MgHgSe2 (R3m, no. 160)
functional: MACE-MPA-0 (machine-learned potential)
formation energy per atom: -0.73 eV atom⁻¹

Hf3Zr4N7 (C2/m)
functional: PET-OMat-S (machine-learned potential)
formation energy per atom: -1.82 eV atom⁻¹

NaScO2 (I4_1/amd, no. 141)
functional: GGA-PBEsol
formation energy per atom: -2.86 eV atom⁻¹

MoRe3 (I4/mmm, no. 139)
functional: MACE-MPA-0 (machine-learned potential)
formation energy per atom: 0.14 eV atom⁻¹

AlB4P5 (R3m, no. 160)
functional: GGA-PBEsol
formation energy per atom: -0.29 eV atom⁻¹

Al3AsSb2 (Imm2, no. 44)
functional: r2SCAN meta-GGA
formation energy per atom: -0.36 eV atom⁻¹

RuCoPtNi (Pmmm, no. 47)
functional: MS2
remark: doubtful: it includes the strain energy of another functional's geometry
formation energy per atom: 0.02 eV atom⁻¹

Ga3AlN2Sb2 (Cmm2, no. 35)
functional: PET-MAD-S 1.6 (machine-learned potential)
formation energy per atom: -0.09 eV atom⁻¹

SnGeS2 (R3m, no. 160)
functional: GGA-PBE
formation energy per atom: -0.30 eV atom⁻¹

tetragonal CuMnAs (P4/nmm, no. 129)
functional: GGA-PBE
formation energy per atom: -0.05 eV atom⁻¹

CaCu5-type YCu5 (P6/mmm)
functional: SevenNet-0 (machine-learned potential)
formation energy per atom: -0.19 eV atom⁻¹

BaLaFe2O6 (R32, no. 155)
functional: GGA-PBEsol
formation energy per atom: -2.27 eV atom⁻¹